A neutral Ti vacancy in Co4NbTi (No. 216) (24 atoms per supercell, pure elements as reference) was studied in PBE (remark: doubtful: it includes the strain energy of another functional's geometry), where its formation energy equals 2.37 eV.

A neutral O vacancy (site 5 of 6) in Zn2MgO3 (No. 156) (36 atoms per supercell, pure elements as reference) was studied in SevenNet-l3i5 (machine-learned potential), where its formation energy equals 4.05 eV.

Within PBE, the (001) face of β-iron monoboride (slab thickness = 4.0 Å) is found to have a mean distance to the nearest neighbour of 1.864 Å, a distance between the film's outermost nuclei of 2.849 Å and a shortest distance between two atoms of 1.670 Å.

Within optB86b-vdW, the (10-10) face of Co2PdSi6 (No. 164) (slab thickness = 6.5 Å) is found to have a density of states within about 0.2 eV of the Fermi level of 0.472 states/eV per atom.

rhombohedral bismuth (No. 166) was studied in PBE (remark: doubtful), where its density of states within about 0.2 eV of the Fermi level equals 0.077 states/eV per atom.

A sheet of skippenite (Bi2Se2Te) (R-3m) (1 layer) was studied in PBE+D3(BJ), where its cleavage energy equals 0.43 J/m².

A freestanding sheet of Sn4Te3S3Se2 was studied in PBEsol, where its formation energy equals -0.24 eV per atom.

A substitutional Hf impurity at the Ti site (next to 10 Si) in Ti4GeSi7 (No. 5) (with 25% hafnium) was studied in PBE, where its density of states within about 0.4 eV of the Fermi level equals 0.360 states/eV per atom.

Within PBE, the (10-10) surface of w-BN (P63mc) (6.6 Å film) is found to have an electron affinity of 1.23 eV. In the lab, BN (cubic, F-43m) shows an electron affinity of -0.3 eV.

The (001) face of Co4Ru (No. 12) (slab thickness = 15.8 Å) was studied in vdW-DF-C09 (remark: doubtful: it includes the strain energy of another functional's geometry), where its surface energy equals 3.54 J/m².

Within LDA, a freestanding sheet of LiSbO2 (No. 99) (3 layers thick) (remark: doubtful) is found to have an electron affinity of 3.63 eV.

The (110) face of Heusler AlMn2V (No. 225) (slab thickness = 10.1 Å) was studied in PBE (remark: doubtful: it includes the strain energy of another functional's geometry), where its surface energy equals 2.44 J/m².

Within r2SCAN, Sn5Na (No. 113) (remark: doubtful) is found to have a density of states within about 0.4 eV of the Fermi level of 0.216 states/eV per atom.

Within rVV10, a sheet of SnGeS2 (Pmc21) (3 layers) (remark: doubtful) is found to have an electron affinity of 3.35 eV.

Within PBEsol, TiZrHfSiO8 (No. 119) is found to have a calculated band gap of 3.64 eV.

SnZrHf6O16 (No. 38) was studied in MACE-MPA-0 (machine-learned potential) (remark: doubtful: the reference from which the result counts may be unsound), where its energy of mixing from Hf3ZrO8 and Hf3SnO8 in the I-42m structure equals 6.726 meV/atom.